r²SCAN predicts that NbNiNO [P4/nmm] has a heat of formation of -0.83 eV atom⁻¹.
r²SCAN predicts that Ce2CuAuO2S2 [P2_1/m] has an average DOS within approximately ±0.4 eV of the Fermi level of 0.813 states/eV per atom, a spin polarization near EF of 72.58 % and a maximum site-projected spin moment of 0.681 μ_B.
GGA-PBEsol gives Cr2NiB2 [Immm] (remark: without LO-TO splitting) a highest phonon wavenumber at q = 0 (without LO–TO splitting) of 842 cm^-1.
GGA-PBEsol predicts that LaYSc2O6 [P4/mmm] has a heat of formation of -3.31 eV atom⁻¹.